GGA-PBEsol run on TaNb5C2N4 (P1), neutral Nb vacancy (site 5 of 5), 24-atom cell, from the pure elements finished: ΔEf = 3.7 eV
LAK run on TiSiC2 (R3m), neutral Ti interstitial, 28-atom cell, from the pure elements (remark: doubtful: it includes the strain energy of another functional's geometry) finished: ΔEf = 2.7 eV
MACE-MPA-0 (machine-learned potential) run on BTO (BaTiO3) (C2221, No. 20), neutral V_O (site 5 of 5), 30-atom simulation cell, with respect to the elemental phases finished: ΔEf = 4.7 eV
PET-OMAD-S (machine-learned potential) run on TiNbW2Al12 (I4/mmm), neutral Nb-on-W antisite, 32-atom cell, from the pure elements finished: ΔEf = -1.1 eV
PBE+D3(BJ) run on Sn4S4Se3Te (P3m1, No. 156), neutral Sn_S (site 3 of 4), 36-atom simulation cell, with respect to the elemental phases finished: ΔEf = 1.5 eV
GGA-PBEsol run on ordered Si0.5Ge0.5 (Cm, No. 8), neutral V_Si (next to 2 Ge and 2 Si), 36-atom cell, Ge-rich growth conditions finished: ΔEf = 2.9 eV
PET-OMat-S (machine-learned potential) run on InAl2N3 (P3m1, No. 156), neutral V_Al (site 4 of 4), 48-atom simulation cell, with respect to the elemental phases finished: ΔEf = 7.8 eV
PET-OMat-S (machine-learned potential) run on aluminum oxide (Al2O3) (R3m, No. 160), neutral V_O (site 1 of 3), 35-atom cell, Al-rich growth conditions finished: ΔEf = 0.8 eV
r²SCAN run on ZrSi4GeN8 (I-4, No. 82), neutral V_N (next to 2 Si), 28-atom simulation cell, with respect to the elemental phases finished: ΔEf = 3.4 eV
MACE-MPA-0 (machine-learned potential) run on GeSi4C (P3m1, No. 156), neutral V_Ge, 24-atom simulation cell, with respect to the elemental phases finished: ΔEf = 0.6 eV
PET-OMat-S (machine-learned potential) run on YPtCu4 (F-43m, No. 216), neutral V_Pt, 24-atom simulation cell, with respect to the elemental phases finished: ΔEf = 2.2 eV
GGA-PBEsol run on B2 cobalt aluminide, neutral V_Al, 32-atom cell, Al-rich growth conditions finished: ΔEf = 3.4 eV
r²SCAN run on Al3BN4 (P-42m, No. 111), neutral V_Al (site 2 of 2), 32-atom supercell at +2.4% equibiaxial strain parallel to (001), pure elements as reservoirs (remark: doubtful: it includes the strain energy of another functional's geometry) finished: ΔEf = 7.6 eV
PET-OMat-S (machine-learned potential) run on Ga4AlN4P (R3m, No. 160), neutral V_Ga (site 1 of 4), 30-atom simulation cell, with respect to the elemental phases finished: ΔEf = 0.0 eV
GGA-PBEsol run on PbCdSnTe3 (P3m1, No. 156), neutral V_Te (next to 3 Pb and 3 Sn), 24-atom simulation cell, with respect to the elemental phases (remark: doubtful) finished: ΔEf = 1.8 eV
r²SCAN run on ordered Sn0.375Ge0.625 (R3m, No. 160), neutral F_i, 32-atom cell, Ge-rich growth conditions (remark: doubtful: it includes the strain energy of another functional's geometry) finished: ΔEf = -2.2 eV
GGA-PBE run on SrCaAl2O6 (P4/mmm, No. 123), neutral V_O (site 2 of 2), 30-atom simulation cell, with respect to the elemental phases finished: ΔEf = -0.1 eV
GGA-PBE run on GeBi2Te4, neutral Te vacancy (3-fold site) in a sheet, 28-atom cell, from the pure elements finished: ΔEf = 1.4 eV
PET-OMat-S (machine-learned potential) run on osbornite (titanium mononitride), neutral V_Ti, 32-atom cell, N-rich growth conditions finished: ΔEf = -0.2 eV
MACE-MPA-0 (machine-learned potential) run on InAl3O6 (R3), neutral Al vacancy (site 2 of 3), 40-atom cell, from the pure elements finished: ΔEf = 10.6 eV
GGA-PBEsol run on Hf2Ti6CN7 (I4/mmm, No. 139), neutral V_N (site 1 of 3), 32-atom simulation cell, with respect to the elemental phases finished: ΔEf = 3.3 eV
LDA run on ordered SnS1.75Se0.25 (P1, No. 1), neutral Se_Sn (site 3 of 4), 24-atom simulation cell, with respect to the elemental phases finished: ΔEf = 1.8 eV
GGA-PBEsol run on ordered InAs0.75P0.25 (P-43m, No. 215), neutral As_i, 32-atom simulation cell, with respect to the elemental phases finished: ΔEf = 2.6 eV
LDA run on ordered W0.5Mo0.5S2 (Pm, No. 6), neutral W_Mo, 36-atom simulation cell, with respect to the elemental phases (remark: doubtful: it includes the strain energy of another functional's geometry) finished: ΔEf = 0.2 eV